Task: estimate the r2SCAN+D3(BJ) result for an atomically thin sheet of zinc telluride in R$\bar{3}$m, #166 (3-layer).
Answer: ionization potential 5.26 eV
In the lab, ZnTe (phase not stated) shows an ionisation energy of 5.76 eV (photothreshold).

Task: estimate the r2SCAN result for a (010)-oriented surface of PbCuF$_4$ in C2/m, #12 (8.6-Å-thick slab).
Answer: ionization potential 7.82 eV

Task: estimate the r2SCAN+rVV10 result for the (101̄0) surface of AlCoF₆ in R3̄ (film thickness 4.3 Å) (remark: doubtful: the cells may differ in a second way, such as a distortion that only some of them made, so their differences needn't come from the stated change).
Answer: ionization potential 9.41 eV

Q: What does PBEsol give for an atomically thin sheet of Hf$_2$Pt$_2$S$_3$Se$_5$ (remark: doubtful)?
A: The ionization potential is 5.45 eV.

Task: estimate the HSE12 result for the (010) surface of Ba2Se3 in Cmc21 (4.4 Å film).
Answer: ionization potential 5.50 eV

Task: estimate the HSEsol result for a (001)-oriented surface of orthorhombic europium diiodide in Pbca, #61 (8.1-Å-thick slab).
Answer: ionization potential 4.79 eV

Task: estimate the r2SCAN result for Al₂GaInP₄ (100) in I4̄2m (film thickness 11.1 Å).
Answer: ionization potential 5.57 eV

Q: What does mTASK give for a (100)-oriented surface of GaAl$_2$As$_3$ in Pmn2$_1$, #31 (12.1-Å-thick slab)?
A: The ionization potential is 5.53 eV.

Task: estimate the N12-SX result for a (100)-oriented surface of YScIn$_2$N$_4$ in I$\bar{4}$m2, #119 (4.7-Å-thick slab).
Answer: ionization potential 4.11 eV

Q: What does TM give for an atomically thin sheet of AlIn$_2$Se$_3$ in P1, #1 (2-layer)?
A: The ionization potential is 5.76 eV.

Q: What does PBEsol give for the (10-10) surface of NaYTl2Cl6 in R-3 (8.7 Å film)?
A: The ionization potential is 6.36 eV.

Task: estimate the PBEsol result for a (100)-oriented surface of Ca$_2$ZnO$_3$ in Cmc2$_1$, #36 (11.2-Å-thick slab).
Answer: ionization potential 3.32 eV